Compound & Symmetry & Functional & Mean atomic volume [A^3/atom] \\
\hline
Zr$_{4}$RbN$_{5}$ & R-3m, rhombohedral & r2SCAN+rVV10 & 13.6 \\